MgZr2In (I4/mmm) by r2SCAN => bare plasma frequency ωpl 3.18 eV, square root of the mean-square Fermi velocity 3.43 ×10⁵ m/s, bulk resistivity × electron mean free path 18.1 ×10⁻¹⁶ Ω m², ωp,min 2.59 eV, ħω_p (max) 3.43 eV, ρλ along the most favorable axis 15.5 ×10⁻¹⁶ Ω m²
KYSnSe4 (P2_1) by r2SCAN+rVV10 => electric field gradient Vzz at Sn 6.16 ×10²¹ V/m², Sn quadrupolar asymmetry parameter ηQ 0.77
Ba3Cu4Al2 (C2/m) by r2SCAN => interband part of Im ε(ω) at a photon energy of 3 eV 5.4, interband part of Im ε(ω) at a photon energy of 5 eV 4.0
MnSnGeO5 (C2/c) by r2SCAN+U => average Bader charge of Mn 1.58 e, average Bader charge of Sn 2.62 e, average Bader charge of Ge 2.46 e, average Bader charge of O -1.33 e
BaCu2(PO4)2 (P-1) by r2SCAN+U => calculated minimum direct energy gap 2.35 eV
Fr3Sn2Br9 (P-3m1) by r2SCAN+rVV10 => optical reflectivity R at 450 nm 10 %, optical reflectivity R at 550 nm 10 %, optical reflectivity R at 633 nm 8 %, optical reflectivity R at 650 nm 8 %
V3W3Al2 (R32) by r2SCAN => average volume of vanadium atoms by Bader partitioning 11.1 Å³, average volume of tungsten atoms by Bader partitioning 21.7 Å³, average volume of aluminum atoms by Bader partitioning 8.7 Å³
RbNaMg2Br6 (C2/c) by r2SCAN+rVV10 => average Bader charge of Rb 0.85 e, average Bader charge of Na 0.88 e, average Bader charge of Mg 1.69 e, average Bader charge of Br -0.85 e
BaMnP2S8 (P-3) by r2SCAN => average volume of barium atoms by Bader partitioning 26.4 Å³, average volume of manganese atoms by Bader partitioning 9.5 Å³, average volume of phosphorus atoms by Bader partitioning 10.7 Å³, average volume of sulfur atoms by Bader partitioning 25.3 Å³
C13H10ClFO3S2 (P-1) by r2SCAN+rVV10 => conduction-band effective mass at 15° from [1−10] 3.0 m0, me* at 18° from c 5.0 m0, conduction-band effective mass at 23° from [110] 9.5 m0
Sc3Sb2Te (Immm) by r2SCAN+rVV10 => DOS at EF 0.37 per eV per atom
HfRuGa5 (P4/mmm) by r2SCAN => L* value 75, redness (a*) 3, color parameter b* 4, CIE 1976 a,b chroma 5